formula; symmetry; case; functional; remark; density of states within about 0.4 eV of the Fermi level [states/eV per atom]
NbW3Co4Ge4; Pm; -; r²SCAN; -; 0.636
Ti3MnRh2; P4/mmm; W substituting for Ti (14-fold site), 1 in 12; LDA; -; 0.957
yttrium gold silicide YAuSi; P63mc, No. 186; v_Au× center, 24 atoms/cell; HSE06; -; 0.268
barium silver bismuth arsenide Ba2Ag4BiAs3; P-4m2, No. 115; -; MS-PBEl; doubtful; 0.281